First-principles data

triclinic Co1 Ni1 Pd2 Sb8 (space group P-1, triclinic), +1.5% (001) biaxial strain by LDA => density of states within about 0.4 eV of the Fermi energy 0.492 states/eV per atom
trigonal Nb1 S7 Se1 W3 (space group P3m1, trigonal), 4 GPa by GFN1-xTB (tight binding) => density of states within about 0.4 eV of the Fermi energy 0.307 states/eV per atom
tetragonal Co1 O1 Te1 (space group P4/nmm, tetragonal) by OFR2 => density of states within about 0.4 eV of the Fermi energy 0.569 states/eV per atom
monoclinic Au1 Cu1 Mg3 Y2 (space group C2, monoclinic), C2 ordering by AM05 => density of states within about 0.4 eV of the Fermi energy 0.631 states/eV per atom
Co3PdTe8 (space group C2/m), -1.6% uniaxial strain along [010] by PBEsol => density of states within about 0.4 eV of the Fermi energy 0.515 states/eV per atom, E(ε) − E(0) 1.071 meV atom⁻¹, uniaxial stress (+ tensile, − compressive) -1.136 GPa
orthorhombic Ga6 Mn1 (space group Cmcm, orthorhombic) by mBEEF => density of states within about 0.4 eV of the Fermi energy 0.316 states/eV per atom
VSiC2 (space group P3m1), -1% uniaxial strain along [11-20] by HSE12s => density of states within about 0.4 eV of the Fermi energy 0.212 states/eV per atom
tetragonal Ag3 Ti4 Zn1 Zr4 (space group I4mm, tetragonal) by AM05 => density of states within about 0.4 eV of the Fermi energy 0.939 states/eV per atom
Hf4GaS8 (space group F-43m) by LDA (VWN) => density of states within about 0.4 eV of the Fermi energy 0.402 states/eV per atom
monoclinic Pd5 Pt1 Sn8 (space group P2/m, monoclinic), [001]–[010] shear strain: +3.6% by r²SCAN => density of states within about 0.4 eV of the Fermi energy 0.339 states/eV per atom, E(ε) − E(0) 3.489 meV atom⁻¹, τ 1.473 GPa
trigonal Nb1 Pt3 S3 Se5 (space group P3m1, trigonal) by GFN1-xTB (tight binding) (remark: doubtful: this method may have relaxed the cell to another structure than the given one) => density of states within about 0.4 eV of the Fermi energy 0.809 states/eV per atom
ScTiTa2O8 (space group P2) by r²SCAN => density of states within about 0.4 eV of the Fermi energy 0.239 states/eV per atom, spin polarisation near the Fermi level 98.20 %, maximum atom-resolved spin moment 0.792 μ_B
tetragonal Au1 Pd12 Sn3 (space group P4/mmm, tetragonal) by PBEsol (remark: doubtful: the average over energy may be far from the value at the Fermi level itself, and can even change the other way) => density of states within about 0.4 eV of the Fermi energy 0.730 states/eV per atom
rhombohedral Al1 Au1 In5 N7 (space group R3m, rhombohedral) by PBEsol => density of states within about 0.4 eV of the Fermi energy 0.198 states/eV per atom
rhombohedral Ag8 In3 Sn1 (space group R3m, rhombohedral) by AM05 (remark: doubtful: the k-mesh, or the interpolation on it, may be too coarse) => density of states within about 0.4 eV of the Fermi energy 0.350 states/eV per atom
Al4ZrGeSe10 (space group Amm2) by PBEsol => density of states within about 0.4 eV of the Fermi energy 0.199 states/eV per atom
tetragonal Ga2 Ni1 Pt1 Zr8 (space group P422, tetragonal) by AM05 => density of states within about 0.4 eV of the Fermi energy 1.251 states/eV per atom
monoclinic Al8 As1 N4 P2 Sb1 (space group Cm, monoclinic) by HSEsol => density of states within about 0.4 eV of the Fermi energy 0.139 states/eV per atom
Nb2PdPtGe2 (space group Pmc21) by r²SCAN => density of states within about 0.4 eV of the Fermi energy 0.567 states/eV per atom
TaV2Rh3Ni6 (space group C2/m), +1.5% biaxial strain in the (100) plane by LDA => density of states within about 0.4 eV of the Fermi energy 0.956 states/eV per atom
La6BiSe8 (space group Fm-3m) by HSE06 => density of states within about 0.4 eV of the Fermi energy 0.397 states/eV per atom
tetragonal Co2 Pt1 Sc1 (space group P4/mmm, tetragonal), collinear uudd ordering by r²SCAN (remark: doubtful: it relaxed to a cell whose proportions differ from the given one's by over 8%) => density of states within about 0.4 eV of the Fermi energy 0.507 states/eV per atom, maximum atom-resolved spin moment 1.683 μ_B, ΔE with respect to the parallel-spin start -10.24 meV per Co atom
tetragonal Mn1 Rh1 Zr2 (space group P4/mmm, tetragonal), P4/mmm atomic arrangement with 33% mixed pairs by r2SCAN-L => density of states within about 0.4 eV of the Fermi energy 0.460 states/eV per atom
rhombohedral boron subnitride B13N2 by AM05 => density of states within about 0.4 eV of the Fermi energy 0.179 states/eV per atom
trigonal Ni1 Ti1 (space group P-3, trigonal), [0001]–[1-100] shear strain: +3.38% by optPBE-vdW => density of states within about 0.4 eV of the Fermi energy 1.222 states/eV per atom
monoclinic Se7 Sn2 Ta2 Te1 (space group Pm, monoclinic) by TM => density of states within about 0.4 eV of the Fermi energy 0.396 states/eV per atom
tetragonal Cu1 Fe2 Ru9 (space group P4/mmm, tetragonal), lattice fixed to that of Fe2Ni9Cu by PBEsol => density of states within about 0.4 eV of the Fermi energy 0.891 states/eV per atom
MnCo5Tl6 (space group Cmmm) by r²SCAN => density of states within about 0.4 eV of the Fermi energy 0.600 states/eV per atom, spin polarisation near the Fermi level -45.37 %, maximum atom-resolved spin moment 4.107 μ_B
MnPd9Au2 (space group P4/mmm) by PBEsol => density of states within about 0.4 eV of the Fermi energy 1.125 states/eV per atom, spin polarisation near the Fermi level 4.90 %, maximum atom-resolved spin moment 3.838 μ_B, magneto-crystalline anisotropy energy per atom (positive values indicate an easy axis) 0.016 meV atom⁻¹, MCA energy density (+ easy axis, − easy plane) 0.176 MJ/m³, orbital moment of the most magnetic element 0.008 μ_B
orthorhombic Fe3 Ir2 Ni6 Pd1 (space group Pmm2, orthorhombic), -2.4% (001) biaxial strain by r²SCAN => density of states within about 0.4 eV of the Fermi energy 0.695 states/eV per atom, spin polarisation near the Fermi level -28.37 %, maximum atom-resolved spin moment 3.189 μ_B
monoclinic Fe2 Pd5 Pt2 (space group C2/m, monoclinic), collinear AFM, moments changing sign from one (110) plane to the next by r²SCAN => density of states within about 0.4 eV of the Fermi energy 0.898 states/eV per atom, maximum atom-resolved spin moment 3.421 μ_B
Ca4Cu8GaGeAs6 (space group I-42m) by HSE03 (remark: doubtful) => density of states within about 0.4 eV of the Fermi energy 0.260 states/eV per atom